DFT results

interfacial Co in the Ir(111)/SiO2(0001) coincidence interface (crystalline SiO2, α-quartz structure, O-terminated), most stable site, solute coverage 1 atom per 0.83 nm², 13:4 coincidence cell, 13.9° rotation, SiO2 strained -0.4% and -0.4% by DFT (r2SCAN) (remark: an idealized interface, with no sites tried inside the SiO2; the partner has distorted) => Bader charge of the Co solute 1.34 e, on-site moment of the Co solute by Hirshfeld population analysis 2.57 Bohr magnetons